Simulation summary

Q: What does MACE-MPA-0 (machine-learned potential) give for Ga4PAs2Sb (No. 160)?
A: The lowest zone-center optical phonon frequency (negative if imaginary) is 41.91 cm-1.

Task: estimate the r2SCAN+rVV10 result for WSn3S3Se5 (No. 156).
Answer: lowest zone-center optical phonon frequency (negative if imaginary) 15.71 cm-1

Q: What does HSE06 hybrid DFT give for Pd4Si (No. 65)?
A: The lowest zone-center optical phonon frequency (negative if imaginary) is 90.34 cm-1.

Task: estimate the DFT (PBEsol) result for As2OSeS (P1).
Answer: lowest zone-center optical phonon frequency (negative if imaginary) 44.92 cm-1